Calculated properties

With PET-OMat-S+D3(BJ) (machine-learned potential), we obtain for LuBi2O4I (P4/mmm) a directionally averaged lattice thermal conductivity κL at 300 K of 4.988 W/m·K, a κL perpendicular to c at 300 K of 6.899 W/m·K, a c-axis phonon thermal conductivity κph at T = 300 K of 1.165 W/m·K and a mean phonon thermal conductivity κph at 300 K, excluding phonon-isotope scattering of 4.989 W/m·K.
With PET-OMAD-S (machine-learned potential), we obtain for B2PN (Pmc2_1) a directionally averaged lattice thermal conductivity κL at 300 K of 110.4 W/m·K and a mean phonon thermal conductivity κph at 300 K, excluding phonon-isotope scattering of 117.7 W/m·K.
With PET-OMat-S (machine-learned potential), we obtain for ordered AlSb0.25P0.75 (P-43m) a directionally averaged lattice thermal conductivity κL at 300 K of 29.95 W/m·K and a mean phonon thermal conductivity κph at 300 K, excluding phonon-isotope scattering of 30.48 W/m·K.
Calculations on GaAl2P3 (I-4m2) with PET-MAD-S 1.6 (machine-learned potential) yield a directionally averaged lattice thermal conductivity κL at 300 K of 46.69 W/m·K, a κL perpendicular to c at 300 K of 53.32 W/m·K and a mean phonon thermal conductivity κph at 300 K, excluding phonon-isotope scattering of 47.73 W/m·K.